crystal, symmetry, theory, largest atom-resolved magnetic moment [μ_B], net magnetization [T], E(lowest non-FM order) − E(FM) [meV per magnetic atom]
KBaMnFeVO5(PO4), C2/m, r²SCAN+U, 4.00, 0.00, -61.4